{"formula": "tetragonal HfTi₄N₅", "sg": "I4/m", "case": "-1.5% (100) biaxial strain", "xc": "WC", "density of states within about 0.2 eV of the Fermi energy [states/eV per atom]": 0.435}
{"formula": "monoclinic InGa₂AlSb₄", "sg": "Cm", "xc": "MACE-MPA-0 (machine-learned potential)", "lowest q = 0 optical phonon frequency ν_opt (minus sign if imaginary) [cm-1]": 41.60}
{"formula": "Si3CGe2", "sg": "P3m1", "case": "+2% biaxial strain in the (0001) plane", "xc": "GFN1-xTB (tight binding)", "density of states within about 0.2 eV of the Fermi energy [states/eV per atom]": 0.047, "ΔE vs. the undeformed cell [meV per atom]": 7.050, "mean in-plane stress σ∥ (positive = tensile) [GPa]": 3.245}
{"formula": "Mg6S2Se3Te", "sg": "P3m1", "xc": "MACE-MPA-0 (machine-learned potential)", "mean atomic volume [Å³ per atom]": 27}
{"formula": "trigonal La₂YAlO₆", "sg": "P3m1", "xc": "DFT-PBE", "theoretical minimum direct energy gap [eV]": 2.871}
{"formula": "monoclinic Sr₂Mg₂CoF₁₀", "sg": "C2/m", "xc": "PBE+U", "largest single-site spin moment (m_max) [μ_B]": 2.790}
{"formula": "SnSSe", "sg": "Cm", "case": "-1.2% biaxial strain in the (100) plane", "xc": "PBE+D3(BJ)", "longest Sn–X distance (X = first-shell neighbor) [Å]": 2.725, "(100) out-of-plane strain [%]": 1.123}
{"formula": "monoclinic Sn₃SeTe₂", "sg": "C2/m", "case": "uniaxially strained by -1.6% along [010]", "xc": "hybrid DFT (HSE06)", "theoretical energy gap [eV]": 0.0}
{"formula": "rhombohedral TaMnB₄", "sg": "R3m", "case": "+2% (0001) biaxial strain", "xc": "DFT-PBEsol", "density of states within about 0.2 eV of the Fermi energy [states/eV per atom]": 0.402, "DOS spin polarization near EF [%]": 14.92, "largest single-site spin moment (m_max) [μ_B]": 1.389, "ΔE vs. the undeformed cell [meV per atom]": 11.21, "mean in-plane stress σ∥ (positive = tensile) [GPa]": 10.84}
{"formula": "tetragonal Ge₂Si", "sg": "I4̄m2", "case": "biaxially strained by +2% in the (001) plane, cell otherwise fixed", "xc": "DFT (LDA)", "remark": "without LO-TO splitting", "ω_max(Γ) [cm-1]": 386}
{"formula": "CrVO₄-III", "case": "+0.8% (010) biaxial strain", "xc": "DFT-PBEsol", "remark": "not the ground state", "longest O–X distance (X = first-shell neighbor) [Å]": 1.990, "(010) out-of-plane strain [%]": -0.803}
{"formula": "CoNi2Al6", "sg": "P-3m1", "xc": "SevenNet-0 (machine-learned potential)", "G_VRH [GPa]": 42.88, "Young's modulus (Voigt–Reuss–Hill average) [GPa]": 115.9, "C11 [GPa]": 186.5, "C12 [GPa]": 100.8, "C13 [GPa]": 103.7, "C33 [GPa]": 182.8}